Simulation summary

DD-PBE0 on HSE06 geometries predicts that Ga on As's site next to N on As's site in zinc-blende GaAs (space group F-43m) (charge 0, spin 1, about Cs symmetry, nucleus: As with 4 Ga at 2.44 to 2.56 Å, 3.81 Å from the atom with the most spin, mean of 2 alike) (remark: the ground state is unsure) has a ⁷⁵As nuclear quadrupole coupling constant of 17.8 MHz and a spin-up minus spin-down electron count in the atom's Voronoi cell of 0.037 electrons. PBEsol on HSE06 geometries gives the arsenic–vacancy pair (V(Ge)–As(Ge)) in diamond-cubic Ge (space group Fd-3m) (at the measured lattice, charge 0, spin 1/2, about Cs symmetry, nucleus: As with 3 Ge at 2.48 Å, part of the defect, 3.62 Å from the atom with the most spin) (remark: probably depends on the cell's size; sensitive to the k-mesh) a ⁷⁵As nuclear quadrupole coupling constant of -56.6 MHz and a spin-up minus spin-down electron count in the atom's Voronoi cell of 0.006 electrons. HSE06 hybrid DFT predicts that a fluorine–arsenic defect pair (F(O)–As(Ge)) in argutite (GeO2) (charge +1, spin 1/2, about Cs symmetry, nucleus: As with 5 O at 1.78 to 1.94 Å, part of the defect and with the most spin) (remark: this charge is never the stable one) has a ⁷⁵As nuclear quadrupole coupling constant of -62.4 MHz, a quadrupolar asymmetry parameter ηQ of 0.33, a spin-up minus spin-down electron count in the atom's Voronoi cell of 0.340 electrons, a s-orbital spin population in the atom's PAW sphere of 0.278 electrons, a site-projected net spin of p character (PAW sphere) of 0.055 electrons and a d-orbital spin population in the atom's PAW sphere of 0.002 electrons.